Simulation summary

Q: What does HSE give for interstitial O near the interface of amorphous HfO2 on amorphous In2O3 (1.0 Å into the amorphous In2O3 from interface 1, bonded to 1 Hf + 2 In at charge +2, bonded to 2 Hf + 2 In at charge -2) (remark: one site in one model; shallow levels aren't counted; the defect moves or rebonds away from this site; its depth differs with its charge)?
A: The most stable defect charge state with the Fermi energy at the amorphous In₂O₃ valence-band edge is 2 e and the q at EF = E_CBM of amorphous In₂O₃ is -2 e.